crystal	space group	case	theory	remark	local magnetic moment on the Pd atom in charge state +2, within its PAW sphere [μB]	local magnetic moment on the Pd atom in charge state +1, within its PAW sphere [μB]	local magnetic moment on the Pd atom in charge state 0, within its PAW sphere [μB]	local magnetic moment on the Pd atom in charge state -1, within its PAW sphere [μB]	local magnetic moment on the Pd atom in charge state -2, within its PAW sphere [μB]
ordered Ga$_{0.125}$Al$_{0.875}$N	Cm	Pd$_{\mathrm{Ga}}$, alloy with an ordered atomic arrangement	r2SCAN meta-GGA	the spin is unsure	0.39	0.80	1.33	1.05	0.59